Calculated properties

Co (cobalt) (Fm$\bar{3}$m), Ti_Co + N_i defect complex, supercell of 108 sites, pair distance 1.93 Å, 4 shared host neighbours, N with 5 neighbouring Co
functional: r²SCAN
magnetic moment of Ti: 0.42 μB
magnetic moment of N: 0.02 μB

HfB$_2$ (hafnium diboride) (P6/mmm), interstitial Ti (Ti$_\text{i}$) diffusion
functional: r²SCAN
magnetic moment of Ti (in the lowest state): 0 μB
relaxation volume (in the lowest state): 29.8 Å³
shortest Ti-B distance (in the lowest state): 1.99 Å